Computed values

| Compound | Symmetry | Case | Functional | Formation energy per atom [eV atom⁻¹] |
|---|---|---|---|---|
| Ta7Cr | R-3m | - | DFT (r2SCAN) | 0.06 |
| InSbSe3 | Pnma | - | HSE06+D3 | -0.47 |
| Y3InO6 | Ia-3 | - | r2SCAN+rVV10 | -3.39 |
| AlReGe | No. 129 | - | r2SCAN+rVV10 | -0.24 |
| Tl4As2O7 | No. 15 | - | r2SCAN+rVV10 | -1.23 |
| Tl2Sb3Te6 | No. 12 | - | r2SCAN+rVV10 | -0.17 |
| Ca2TmNbO6 | Imm2 | - | DFT (r2SCAN) | -3.29 |
| KBaW3O10 | C2/m | no spin | r2SCAN+rVV10 | -2.52 |
| Sr3(BO3)As | P63/mmc | - | DFT (r2SCAN) | -2.60 |
| Ag2CdZn3In2S8 | P1 | - | DFT (r2SCAN) | -0.74 |
| TaAlSr2O6 | No. 123 | - | r2SCAN0 | -3.35 |
| AlSiCN | Pmn21 | - | DFT (r2SCAN) | -0.91 |